* gas-phase reaction La(OMe)3 + NH3 → La(NH2)(OMe)2 + MeOH: transition-state theory on ωB97M-V (remark: not checked against measurements; the saddle lies below the separated products; the reactants first form a complex; the barrier from the reactants' complex may be much higher) lg(k′/s⁻¹) at 300 °C and 100 Pa coreactant partial pressure, pseudo-first-order 0.1, lg(k′/s⁻¹) at 400 °C and 100 Pa coreactant partial pressure, pseudo-first-order 1.3
* the gas-phase reaction Cr(Me-amd)3 + H2O → Cr(OH)(Me-amd)2 + HMe-amd, Me-amd: N,N'-dimethylacetamidinato: transition-state theory on PBE0-D3(BJ) (remark: not checked against measurements; the saddle lies below the separated products; a lower saddle may have been missed; the barrier from the reactants' complex may be much higher) lg(k′/s⁻¹) at 200 °C and 100 Pa coreactant partial pressure, pseudo-first-order -1.3, lg(k′/s⁻¹) at 300 °C and 100 Pa coreactant partial pressure, pseudo-first-order -0.7, lg(k′/s⁻¹) at 400 °C and 100 Pa coreactant partial pressure, pseudo-first-order -0.3